First-principles data

compound & symmetry & case & functional & remark & result \\
\hline
the gas-phase ion-pair formation e⁻ + WCl6 → WCl5⁺ + Cl⁻ + e⁻ & - & - & B2GP-PLYP-D3(BJ)//ωB97X-D3(BJ) & not checked against measurements & thermochemical threshold energy at 0 K 7.21 eV \\
a-InGaZnO4 (cooling rate 270 K/ps) & - & O atom (bonded to 1 In and 2 Ga; 3.56 Å from the defect) at interstitial H (charge +1; as a hydroxyl; nearest metals Zn at 2.6 Å, Zn at 2.6 Å, Zn at 2.7 Å, In at 2.9 Å and Ga at 3.1 Å) & HSE06 on r2SCAN geometries & such values missed their lab check; a learned potential made the glass & quadrupole coupling C_Q of ¹⁷O 5.63 MHz \\
amorphous Si2N2O substrate exposing 1.7 NH2, 3.4 OH and 3.4 NH sites per square nanometer & - & reaction O-H* + B2H6 → O-BH2* + BH3* + H2 (with further changes of bonds), 1.18 nm² cell, gas at 10 Pa & transition-state theory on optB88-vdW//r2SCAN+rVV10 & r2SCAN+rVV10 missed its lab check on sticking probabilities; a lower path may exist; its edge-sharing tetrahedra may be unusually reactive; one patch of a glass that a learned potential made; other bonds change too; the slab has a lower form & Arrhenius activation energy of the reaction from the adsorbed state (250 °C) 0.80 eV; log10 of the rate constant of the reaction from the adsorbed state in s⁻¹ (250 °C) 3.8; log10 of the reverse rate constant in s⁻¹ (250 °C) 3.6; log10 of the reaction probability per collision (250 °C) -7.9 \\
gas-phase reaction MoFCl4 → MoFCl3 + Cl & - & - & a collision-limit estimate on r2SCAN-D4//PBE0-D3(BJ) & not checked against measurements & log10 of an upper bound on the high-pressure rate constant in s⁻¹ (200 °C) -8.4; log10 of an upper bound on the high-pressure rate constant in s⁻¹ (300 °C) -4.0; log10 of an upper bound on the high-pressure rate constant in s⁻¹ (400 °C) -0.9 \\
bare Mo(110) vs. amorphous Si3N4 (4.3 nm⁻² NH2, 4.3 nm⁻² NH) & - & initial uptake of tetrakis(dimethylamido)molybdenum after the inhibitor aniline (100 Pa; a full layer wherever it stays), precursor at 10 Pa & transition-state theory on optB88-vdW//r2SCAN+rVV10 (no better than guessing on published processes) & r2SCAN+rVV10 missed its lab check on sticking probabilities; first steps on ideal surfaces, not a film's selectivity; one patch of a glass that a learned potential made; the reference surface relaxed to a lower form; the slab has a lower form; this approach missed its lab check on selectivity & log10 of the uptake rate on Mo(110) over that on Si3N4 (150 °C) -14.7; log10 of the uptake rate on Mo(110) over that on Si3N4 (250 °C) -12.4; log10 of the uptake rate on Mo(110) over that on Si3N4 (350 °C) -10.8 \\
HfO2 (amorphous, 6.7 surface OH per nm²) & - & C atom (bonded to O and 2 C) of intact adsorbed hexafluoroacetylacetone (enol), coverage 0.84 per nm² & PBEsol ΔSCF on r2SCAN+rVV10 geometries & not checked against measurements; one small patch, and a learned potential made the glass; at best metastable, as a reacted form is lower; a bond of the surface opens & core-level C 1s binding-energy shift (relative to C bonded to O and 2 C in gaseous Hhfac, 1.23, 1.43 and 1.54 Å from its heavy neighbours) -2.59 eV \\
amorphous indium gallium zinc oxide with an atomic ratio of In:Ga:Zn = 3:1:1 & - & defect-free & LAK ΔSCF on r2SCAN geometries & such values missed their lab check; a learned potential made the glass & change in the mean binding-energy difference O 1s less In 3d (relative to crystalline In2O3, highest of 4 quenched samples) 0.04 eV; scatter (1σ) of the change in the mean binding-energy difference O 1s less In 3d (over 4 quenched samples) 0.05 eV; change in the mean binding-energy difference O 1s less Zn 2p (relative to crystalline ZnO, mean over 4 quenched samples) -0.40 eV; change in the mean binding-energy difference O 1s less Zn 2p (relative to crystalline ZnO, lowest of 4 quenched samples) -0.47 eV; change in the mean binding-energy difference O 1s less Zn 2p (relative to crystalline ZnO, highest of 4 quenched samples) -0.33 eV; scatter (1σ) of the change in the mean binding-energy difference O 1s less Zn 2p (over 4 quenched samples) 0.06 eV \\
dissociative electron ionisation of an isolated MoO2I2 molecule giving neutral MoOI2, O⁺ and 2 outgoing electrons & - & - & B2GP-PLYP-D3(BJ)//ωB97X-D3(BJ) & not checked against measurements & thermochemical threshold energy at 0 K 20.07 eV \\
gaseous NbOF⁺ & - & doublet, cation of: fluorooxoniobium & ωB97X-D3(BJ) & - & zero-point energy 0.130 eV \\
the gas-phase silylation Nb(CH3O)5 + Si2H6 → Nb(CH3O)4(SiH3) + SiH3OCH3 & - & - & PW6B95-D3(BJ)//ωB97X-D3(BJ) & not checked against measurements & activation enthalpy at 298 K (from separated reactants, singlet path) 63.5 kJ/mol \\
CH3CH(CH3)OH_ads on cobalt (0001) & - & - & detailed balance with unit sticking on optB88-vdW//rev-vdW-DF2 & the same calculation in rev-vdW-DF2 missed its lab check on binding energies & log10 of the desorption rate constant in s⁻¹ (200 °C) 8.8; log10 of the desorption rate constant in s⁻¹ (300 °C) 10.1; log10 of the desorption rate constant in s⁻¹ (400 °C) 10.9 \\
cubic CoAl & Pm-3m & freestanding 1.8 nm thick membrane with (110) surface orientation, made, 9 atomic layers, 300 K, current along [001] & r2SCAN on rescaled PBEsol geometries & not checked against measurements & ballistic conductance per width (Fermi level shifted by -0.2 eV) 13.9 G₀/nm; ballistic conductance per width (Fermi level shifted by -0.1 eV) 13.0 G₀/nm; ballistic conductance per width (Fermi level shifted by +0.1 eV) 12.9 G₀/nm; ballistic conductance per width (Fermi level shifted by +0.2 eV) 14.2 G₀/nm \\
β-Si3N4 & - & interstitial Ti atom, charge +2, spin 1, about S6 symmetry, nucleus: Si with 4 N at 1.72 to 1.75 Å, 4.54 Å from the atom with the most spin, mean of 6 alike & DD-PBE0 on HSE06 geometries & the isotropic part lacks core polarization & isotropic ²⁹Si hyperfine coupling a -0.33 MHz; axial ²⁹Si hyperfine coupling b (A∥ = a + 2b) -0.14 MHz \\
perovskite SrTiO3:Zr (1 Zr_Ti per 4 f.u.) & - & (001) film clamped to the lattice of SrRuO3, space group P4, pseudocubic axes a ≤ b & r2SCAN+rVV10 & not checked against measurements; functionals give different space groups; for one orientation of the dopants; omits the quantum motion that keeps real SrTiO3 non-polar; includes local shifts around the defects & mean polar displacement of Ti along a 0.000 Å; mean polar displacement of Ti along b 0.000 Å; mean polar displacement of Ti along c 0.094 Å \\
unsupported 8-cation-layer ZrO2 (112) slab cleaved from the tetragonal P42/nmc phase & - & indexed on a 3.6 × 3.6 × 5.2 Å cell, with 3 H2O taken up on each face per 37 Å² cell & r2SCAN+rVV10 & not checked against measurements; it may have no barrier to the lower form; only metastable & effective coordination number in cation layer 1 (counted from the surface, mean of both faces) 5.9; effective coordination number in cation layer 2 (counted from the surface, mean of both faces) 6.4; effective coordination number in cation layer 3 (counted from the surface, mean of both faces) 6.4; effective coordination number in cation layer 4 (counted from the surface, mean of both faces) 6.4 \\
surface reaction Ru(CH2CHCHCH2)(CO)_ads → Ru(CH2CHCHCH2)_ads + CO_ads over Ru(0001) & - & - & harmonic transition-state theory on r2SCAN+rVV10//rev-vdW-DF2 & the same calculation in rev-vdW-DF2 missed its lab check on barriers & log10 of the forward rate constant in s⁻¹ (200 °C) 3.7; log10 of the forward rate constant in s⁻¹ (300 °C) 5.4; log10 of the forward rate constant in s⁻¹ (400 °C) 6.6; log10 of the backward rate constant in s⁻¹ (300 °C, per site at unit coverages) 6.2 \\
gaseous W(C6H6)⁺ & - & cation of: (benzene)tungsten & ωB97M-V//ωB97X-D3(BJ) & - & ground-state spin multiplicity 2 \\
α-cristobalite SiO2(101) with 4.9 single silanols per nm² & - & band of the twist of SiH2 bonded to I and O (mixed with the rock of SiH2 bonded to I and O; one mode per cell) at the reacting site before the step O-SiH2I* + H2O → O-SiH2(OH)* + HI (earlier: SiH2I2 binds at O-H and loses I as HI), 1.6 nm² cell & rev-vdW-DF2 & not checked against measurements & infrared intensity (per cell, field normal to the surface) 6.8 km/mol \\
amorphous indium gallium zinc oxide with an atomic ratio of In:Ga:Zn = 2:1:1 & - & O atom (bonded to 2 In and 1 Ga; 2.87 Å from the defect) at interstitial H (charge +1; as a hydroxyl; nearest metals Ga at 2.3 Å, Zn at 2.5 Å, In at 2.7 Å, Ga at 2.7 Å and Zn at 2.8 Å) & LAK on r2SCAN geometries & such values missed their lab check; a learned potential made the glass & quadrupole coupling C_Q of ¹⁷O 4.99 MHz \\
an isolated pair of neutral Mn and Cd atoms & - & lowest electronic state found, spin-unrestricted & scalar-relativistic r2SCAN & - & net number of unpaired spins (0.35 Å apart) 1; net number of unpaired spins (0.4 Å apart) 1; net number of unpaired spins (0.45 Å apart) 1; net number of unpaired spins (0.5 Å apart) 3; net number of unpaired spins (0.6 Å apart) 3; net number of unpaired spins (0.7 Å apart) 3 \\
the reaction cyclo[CCCHCHCH]* → CCHCHCHC* on Al-terminated Al3Ti(110) & - & - & RPBE//rev-vdW-DF2 & not checked against measurements & reaction energy (each species adsorbed separately) 0.61 eV \\
the fcc Cu(111) / fcc Al(111) junction & - & listed from the bottom up, matched at 9:7 surface cells, strained by up to 0.7%, each crystal's close-packed rows turned from the last one's by 19° & GGA-PBEsol & the same calculation in r2SCAN missed its lab check; an idealized interface & work of adhesion (between the lower Cu and the upper Al) 2.68 J/m² \\
gas-phase dissociative ionization e⁻ + IrCp → Ir⁺ + Cp + 2 e⁻ & - & - & PBE0-D3(BJ)//ωB97X-D3(BJ) & not checked against measurements; includes a large, rough spin-orbit shift; a ground state's spin is unsure & thermochemical threshold energy at 0 K 11.77 eV \\
Si:HfO2, monoclinic P21/c, with Si on 6.25% of cation sites and uncompensated V_O on 3.12% of O sites & - & stress-free, one quasi-random Hf30Si2O62 cell & HSE & not checked against measurements & theoretical band gap (counting any defect levels) 3.1 eV \\